N incorporated on the O sublattice next to C incorporated on the O sublattice in alpha-quartz SiO2 (charge +1, C1 symmetry, local vibrational mode: the 2nd highest of 2, in a phonon gap) was studied in RPBE at r2SCAN's lattice (remark: its lab check passed, but had no case like this; may lie within the host's longitudinal optical band), where its ω_harm equals 884 cm^-1.

Within PBEsol, the band of the bend of H bonded to two Si (the lower in wavenumber of 2 such; one mode per cell) at the reacting site after the step H* + H* → H2(g) (with both atoms from the first of two neighbouring top atoms that aren't dimerised (SiH-H and SiH-H); each site atom also has an outer H) on Si(001)-(2×1):H surface (2.4 nm² cell) (remark: the product may have lower forms) is found to have a harmonic vibrational wavenumber ν̃ of 534 cm^-1.

C incorporated on the N sublattice next to B incorporated on the Si sublattice in beta-Si3N4 (P6_3/m) (charge +1, C1 symmetry, local vibrational mode: the 3rd highest of 3, in a phonon gap) was studied in HSE06 at r2SCAN's lattice (remark: its lab check passed, but had no case like this), where its ω_harm equals 853 cm^-1.

The band of the rock of CH3 bonded to N (the highest in wavenumber of 3 such; one mode per cell) at the reacting site after the step O-H* + SiMe2(NMe2)2 → O-SiMe2(NMe2)* + HNMe2 on hydroxylated m-HfO2(-111) surface (OH coverage: 2.3 nm⁻² terminal, 2.3 nm⁻² bridging) (1.3 nm² cell) was studied in PBEsol (remark: such values missed their lab check in r2SCAN+rVV10; the product may have lower forms), where its harmonic vibrational wavenumber ν̃ equals 1191 cm^-1.

Interstitial N in α-Al2O3 (charge -1, C1 symmetry, local vibrational mode: the 2nd highest of 2) was studied in PBEsol at r2SCAN's lattice (remark: its lab check passed, but had no case like this; may lie within the host's longitudinal optical band), where its ω_harm equals 886 cm^-1.